| formula | space group | system | functional | remark | surface energy [J/m²] |
|---|---|---|---|---|---|
| trigonal AuBiIn | No. 156 | (11-20) facet, 7.0 Å film | WC | doubtful: it includes the strain energy of another functional's geometry | 0.66 |
| cubic ruthenium monohydride (RuH) | No. 225 | (110) facet, 5.6 Å film | HSE06 | doubtful: it includes the strain energy of another functional's geometry | 2.46 |
| Hf2Ni2Sn | P42/mnm | (100) surface, 10.5 Å film | HSE06 | doubtful: it includes the strain energy of another functional's geometry | 2.06 |
| orthorhombic Al3CuRu2 | No. 51 | (100) facet, 10.4 Å film | PET-OMAD-S (machine-learned potential) | - | 2.04 |
| trigonal Co3Ru | No. 164 | (10-10) facet, 11.1 Å film | SevenNet-0 (machine-learned potential) | - | 2.23 |
| tetragonal Ba2SeTe | No. 123 | (110) facet, 6.8 Å film | r2SCAN | - | 0.29 |
| cubic GaNiPdTi | No. 216 | (110) facet, 8.5 Å film | vdW-DF-cx | doubtful: it includes the strain energy of another functional's geometry | 1.87 |
| tetragonal stannous sulfide (SnS) | No. 129 | (110) facet, 8.8 Å film | HSE06 | doubtful: it includes the strain energy of another functional's geometry | 0.15 |
| orthorhombic HgSSeZn | No. 17 | (110) facet, 16.3 Å film | r2SCAN | - | 0.27 |
| ZnPo | F-43m | (110) surface, 20.0 Å film | HSE06 | - | 0.20 |
| trigonal NTiV | No. 156 | (11-20) facet, 8.7 Å film | PET-OMat-S (machine-learned potential) | - | 2.70 |
| CaPdPtGe2 | I-4m2 | (100) surface, 6.4 Å film | PBEsol | - | 1.07 |
| rhombohedral Pb2SeTe | No. 160 | (11-20) facet, 8.7 Å film | HSEsol | doubtful: it includes the strain energy of another functional's geometry | 0.31 |
| monoclinic AlNaSe2 | No. 15 | (010) facet, 4.4 Å film | r2SCAN | - | 0.15 |
| monoclinic Ag4Al7 | No. 12 | (100) facet, 9.1 Å film | LDA | doubtful: it includes the strain energy of another functional's geometry | 1.08 |
| Ni2B | Fm-3m | (110) surface, 8.5 Å film | HSE06 | doubtful: it includes the strain energy of another functional's geometry | 2.07 |